Crystal, System, Theory, Remark, Result
glassy InGaZnO4, "Zn atom (bonded to 4 O; 3.76 Å from the defect) at an O vacancy holding one H (charge +1; as H on metal; the missing O was bonded to 3 In and 1 Zn; nearest metals Zn at 1.8 Å, In at 2.1 Å, In at 2.4 Å, In at 2.5 Å and Ga at 3.6 Å)", LAK on r2SCAN geometries, such values missed their lab check; a learned potential made the glass, ⁶⁷Zn quadrupole coupling constant (C_Q) 18.6 MHz
amorphous InZnO_x (In/Zn = 1/3), "Zn atom (bonded to 4 O; 2.46 Å from the defect) at an O vacancy (charge 0; the missing O was bonded to 1 In and 3 Zn; nearest metals Zn at 1.4 Å, Zn at 1.8 Å, In at 2.0 Å, Zn at 2.5 Å and Zn at 3.1 Å)", HSE06 on r2SCAN geometries, "such values missed their lab check; a learned potential made the glass; the structure isn't a minimum in HSE06; the sign means little, as η is near 1", ⁶⁷Zn quadrupole coupling constant (C_Q) -15.3 MHz
amorphous In-Ga-Zn oxide (In:Ga:Zn = 1:3:6), "Zn atom (bonded to 5 O; 3.28 Å from the defect) at an O vacancy holding one H (charge -1; as H on metal; the missing O was bonded to 1 Ga and 3 Zn; nearest metals Ga at 1.8 Å, Zn at 1.9 Å, Zn at 2.2 Å, Zn at 2.6 Å and Zn at 3.3 Å)", r²SCAN, "such values missed their lab check; a learned potential made the glass; metals trap two of the electrons, and in HSE06 such forms are almost never as stable as charge +1", ⁶⁷Zn quadrupole coupling constant (C_Q) 15.3 MHz; electric-field-gradient (EFG) asymmetry η 0.53
amorphous oxide with a metal composition of In:Ga:Zn = 1:1:2, "Zn atom (bonded to 4 O; 3.44 Å from the defect) at interstitial H (charge -1; as H on metal; nearest metals Zn at 1.7 Å, In at 1.9 Å, Zn at 3.2 Å, Ga at 3.3 Å and Ga at 3.3 Å)", HSE06 on r2SCAN geometries, such values missed their lab check; a learned potential made the glass; usually not the lowest form at this charge, ⁶⁷Zn quadrupole coupling constant (C_Q) 44.3 MHz
amorphous InZnO_x (In/Zn = 1/2), "Zn atom (bonded to 4 O at 1.89 to 2.17 Å), defect-free quenched configuration #2", LAK on r2SCAN geometries, such values missed their lab check; a learned potential made the glass, ⁶⁷Zn quadrupole coupling constant (C_Q) 26.8 MHz